First-principles data

At the r²SCAN+rVV10 level, Rb2SrPbBr6 [P21/c] shows a rubidium electric field gradient (V_zz) of -1.70 ×10²¹ V/m², a quadrupole asymmetry parameter for rubidium of 0.38, a magnitude of the Rb quadrupole coupling constant of 5.50 MHz, a highest Rb NQR frequency of 2.81 MHz, a strontium electric field gradient (V_zz) of 0.94 ×10²¹ V/m² and a quadrupole asymmetry parameter for strontium of 0.15.